DFT results

Formula; Space group; Method; Refractive index difference ne − no
cubic CsRbNbVN4; F-43m, No. 216; DFT-PBEsol; 0.000
cubic Hf3TiNi4Si4; P-43m, No. 215; DFT-PBEsol; 0.000
aluminum antimonide; -; SOGGA11; 0.000
cubic VCoSi; F-43m, No. 216; DFT-PBEsol; 0.000
cubic Mg3BeC2; Pn-3m, No. 224; DFT-PBEsol; 0.000
half-Heusler TiNiSi; -; DFT-PBEsol; 0.000
ZrRhAs; F-43m; DFT (LDA); 0.000
Zr4Au4AlGa3; P-43m; r²SCAN+D3(BJ)-ATM; 0.000